According to rMS-RPBEl, a (010) film of Ru2PtGa3 (about 13 Å thick ({110} on the underlying cubic axes), with Cu for the outermost Ru) has a WF of 4.66 eV.

At the PBEsol level, the BeZnSn₂As₄ (100) surface (space group No. 121) (film thickness 14.4 Å) shows a γ_surf of 0.91 J/m2.